DFT results

[r²SCAN+D3(BJ)] AlPS4 (space group C2/m, No. 12), P_{i}× center, 48-atom simulation cell: largest shift of a host atom = 1.021 Å
[PBEsol+D3] BaS2 (space group C2/c, No. 15), Te_{S} center, on 1 of 16 sublattice sites (remark: doubtful: it includes the strain energy of another functional's geometry): substitution energy = 1.2 eV
[rMS-RPBEl] Y2Sc2BBr5 (space group C2/m, No. 12), Se_{Br} center (next to 3 Sc and 1 Y), on 1 of 15 sublattice sites (remark: doubtful: the average over energy may be far from the value at the Fermi level itself, and can even change the other way): density of states within about 0.4 eV of the Fermi level = 0.369 states/eV per atom
[DFT (r2SCAN)] La2Pd5Ge2 (space group P4/mmm, No. 123), Ge_{Pd}× center (14-fold site), supercell size: 36 atoms, reference: pure elements: defect formation energy = 0.8 eV